DFT results

1. Al2Zn2Mg7 [C2/m]: r2SCAN mean net atomic charge of Mg from Bader analysis 1.29 e, mean net atomic charge of Zn from Bader analysis -2.99 e, mean net atomic charge of Al from Bader analysis -1.53 e
2. CdPd3H [Pm-3m]: r2SCAN Pd 4d orbital occupancy per atom 9.5, centroid of the occupied Pd 4d PDOS (EF = 0) -2.37 eV, Cd 4d orbital occupancy per atom 10, centroid of the occupied Cd 4d PDOS (EF = 0) -8.56 eV, H 1s orbital occupancy per atom 1.1, centroid of the occupied H 1s PDOS (EF = 0) -7.07 eV
3. C7H12AgBrN2O7S [P-1]: HSE06 theoretical bandgap 3.64 eV
4. Rb3YSb2Se6 [C2/m]: r2SCAN+rVV10 dNN(Y–Se) 2.88 Å, dNN(Sb–Se) 2.90 Å, dNN(Rb–Se) 3.40 Å
5. SrB5O7F3 [Cmc21]: r2SCAN bulk modulus B0 39 GPa
6. Pb3Cd3B4O12 [P63/m]: r2SCAN formation enthalpy -1.93 eV atom⁻¹
7. CuNi2Ca [R3m]: r2SCAN average QTAIM atomic volume of Ca 14.6 Å³, average QTAIM atomic volume of Ni 17.8 Å³, average QTAIM atomic volume of Cu 17.4 Å³
8. Al4Ni5Mn [P4/mmm]: r2SCAN formation enthalpy -0.59 eV atom⁻¹
9. ZnNiCoTa [F-43m]: r2SCAN unscreened free-electron (Drude) plasma energy 3.22 eV, lowest bulk plasmon energy 16.28 eV, solar absorptivity of the opaque material 48 %, visible light transmittance of a 10 nm film 22 %, mean imaginary dielectric constant ε₂ due to interband transitions at wavelengths of 800 to 2500 nm 18
10. GaIn2BiS6 [C2/c]: r2SCAN+rVV10 Ga 4s orbital occupancy per atom 1.0, occupied Ga 4s band center relative to the valence band maximum -7.59 eV, Ga 4p orbital occupancy per atom 1.7, S 3p orbital occupancy per atom 4.6, occupied S 3p band center relative to the valence band maximum -2.32 eV
11. Fe2YBaO5 [Pmma]: r2SCAN+U me*[001] 0.69 m_0, me*[100] 1.4 m_0, electron effective mass me* along the b direction 2.8 m_0
12. NiSr3Ge2O8 [P-3m1]: r2SCAN+U mean net atomic charge of Sr from Bader analysis 1.64 e, mean net atomic charge of Ni from Bader analysis 1.40 e, mean net atomic charge of Ge from Bader analysis 2.41 e, mean net atomic charge of O from Bader analysis -1.39 e
13. K2RbCs3H6 [C2/m]: r2SCAN+rVV10 dNN(K–H) 2.86 Å, dNN(Rb–H) 2.94 Å, dNN(Cs–H) 3.06 Å
14. Y2NS [R-3m]: r2SCAN N(EF) 0.31 per eV per atom
15. C16H12CdN2O8 [P2/c]: r2SCAN+rVV10 shifted to the HSE06 gap optical absorption edge at 1 μm⁻¹ (direct transitions only) 4.01 eV, theoretical E_onset − Eg 0.06 eV, optical absorption edge at 10 μm⁻¹ (direct transitions only) 4.56 eV, absorption coefficient at 589 nm from direct transitions 0.00 per μm, ideal solar cell efficiency η (thickness L = 0.5 μm, direct absorption) 0.0 %
16. Sr2Ga2O5 [Pbca]: r2SCAN mean net atomic charge of Sr from Bader analysis 1.61 e, mean net atomic charge of Ga from Bader analysis 1.88 e, mean net atomic charge of O from Bader analysis -1.40 e